Calculated properties

* ordered GaP₀.₄As₀.₄Sb₀.₂ in R3m, #160, (0001)-plane biaxial strain: +3%: GFN1-xTB (tight binding) average volume per atom 25.3 Å³/atom
* Mo3 N4 Ti1 in P6̄m2, #187: GGA-PBEsol (remark: without LO-TO splitting) top zone-centre optical mode 637 1/cm
* Mg1 O3 Zn2 in Imm2, #44, (001)-plane biaxial strain: +2%: SevenNet-l3i5 (machine-learned potential) average volume per atom 12.4 Å³/atom
* ordered AlSe₀.₅S₀.₅ in P6̄m2, #187, (0001)-plane biaxial strain: +4.5%, cell clamped out of plane: HSE06@PBE computed lowest direct bandgap 2.311 eV
* As2 Ca1 Pd2 in I4/mmm, #139: revPBE formation enthalpy -0.71 eV atom⁻¹
* BaCaTi2O6 in Pmm2: GGA-PBE average volume per atom 13.0 Å³/atom
* Ag1 Au1 Ni4 Sn4 in Pm, #6, ε = +2.4% along [010], all other strain components zero: DFT-LDA mean density of states in a window of roughly ±0.2 eV centred on E_F 0.374 states/eV per atom, E_strained − E_unstrained 5.680 meV/atom, longitudinal stress in uniaxial tension (+) or compression (−) 4.498 GPa
* Ca1 Sb2 Zr1 in R3̄m, #166, with the lattice vectors of CaZrBi₂: DFT-LDA mean density of states in a window of roughly ±0.2 eV centred on E_F 0.253 states/eV per atom, avg. Fermi velocity v_F 5.818 10⁵ m/s